DFT results

ordered In$_{0.25}$Al$_{0.75}$P$_{0.5}$As$_{0.5}$ (Cmm2, orthorhombic) by PET-OMAD-S (machine-learned potential) → highest Γ-point phonon frequency of the simulation cell 402.6 cm^-1
V$_2$Os$_3$ (I4/mmm, tetragonal) by PET-OMat-S (machine-learned potential) → highest Γ-point phonon frequency of the simulation cell 296.8 cm^-1
Ga$_2$Te$_3$ (gallium(III) telluride) (Cc, monoclinic) by PET-OMat-S (machine-learned potential) → highest Γ-point phonon frequency of the simulation cell 222.3 cm^-1
KC$_2$N$_2$Br (C2/m, monoclinic) by PBEsol → highest Γ-point phonon frequency of the simulation cell 2140 cm^-1
RbBr$_2$ (C2/m, monoclinic) by r2SCAN → highest Γ-point phonon frequency of the simulation cell 209.6 cm^-1
Al$_2$CrN$_3$ (C2/m, monoclinic), on the lattice of Sc2CrN3 by r2SCAN → highest Γ-point phonon frequency of the simulation cell 596.1 cm^-1, largest on-site spin moment 2.751 μB
ordered SnS$_{1.5}$Te$_{0.25}$Se$_{0.25}$ (P1, triclinic) by rVV10 → highest Γ-point phonon frequency of the simulation cell 292.5 cm^-1
FePb2 (Fmmm) by SevenNet-l3i5 (machine-learned potential) → highest Γ-point phonon frequency of the simulation cell 123.7 cm^-1
TiGeO$_4$ (I4$_1$/a, tetragonal) by r2SCAN → highest Γ-point phonon frequency of the simulation cell 810.7 cm^-1
Bi$_2$Te$_3$ (bismuth telluride) (C2/m, monoclinic) by MACE-MPA-0+D3(BJ) (machine-learned potential) → highest Γ-point phonon frequency of the simulation cell 156.0 cm^-1
In2O3 (P-421c) by r2SCAN → highest Γ-point phonon frequency of the simulation cell 679.5 cm^-1
ordered CaMgSe$_{0.5}$S$_{1.5}$ (Amm2, orthorhombic) by SevenNet-0+D3(BJ) (machine-learned potential) → highest Γ-point phonon frequency of the simulation cell 332.5 cm^-1